Simulation summary

| Compound | Space group | Functional | Remark | Result |
|---|---|---|---|---|
| Ba$_{4}$Cd$_{3}$O$_{4}$S$_{3}$ | R3m | r2SCAN | - | total magnetic moment per atom 0.0 Bohr magnetons per atom |
| potassium palladium arsenide (K$_{2}$PdAs$_{2}$) | Cmcm | HSEsol | - | calculated smallest direct gap 1.63 eV; calculated density 4.03 g/cm3; energy above the lowest-energy combination of other phases -90 meV atom⁻¹ |
| cesium chromium chloride (Cs$_{2}$CrCl$_{4}$) | Cmce | r2SCAN+rVV10 | - | average volume per atom 31 Å3/atom |
| EuSiF$_{6}$ | P4$_{2}$/mcm | r2SCAN+rVV10 | the magnetic order is undecided | total magnetic moment per atom 0.9 Bohr magnetons per atom |